Calculated properties

Calculations on C$_7$H$_{16}$F$_3$NO$_3$S [P-1, No. 2] with r²SCAN+rVV10 yield a mean Bader charge on carbon atoms of 0.33 e, a mean Bader charge on hydrogen atoms of 0.09 e, a mean Bader charge on oxygen atoms of -1.40 e, a mean Bader charge on nitrogen atoms of -1.11 e, a mean Bader charge on sulfur atoms of 3.51 e and a mean Bader charge on fluorine atoms of -0.68 e. Calculations on Hf$_3$SiC [Cmcm, No. 63] with r2SCAN meta-GGA yield an imaginary part of the interband dielectric function at 0.5 eV of 41, an imaginary part of the interband dielectric function at 0.75 eV of 21, an imaginary part of the interband dielectric function at 1 eV of 15, an imaginary part of the interband dielectric function at 1.25 eV of 16, an imaginary part of the interband dielectric function at 1.5 eV of 17 and an imaginary part of the interband dielectric function at 2 eV of 14. With r²SCAN+rVV10, we obtain for BiCa$_4$As$_2$ [I-42d, No. 122] a colour parameter L* of 59, a redness (a*) of -6, a colour coordinate b* of -14 and a C* of 15. With r2SCAN meta-GGA, we obtain for PdMn$_4$S$_8$ [C2/m, No. 12] a per-atom electron population of the occupied Mn(3d) states of 5.3, a DOS-weighted average of E − E$_F$ over occupied Mn 3d states of -3.73 eV, a per-atom electron population of the occupied Pd(4d) states of 8.9, a DOS-weighted average of E − E$_F$ over occupied Pd 4d states of -3.33 eV, a per-atom electron population of the occupied S(3p) states of 4.6 and a DOS-weighted average of E − E$_F$ over occupied S 3p states of -3.78 eV.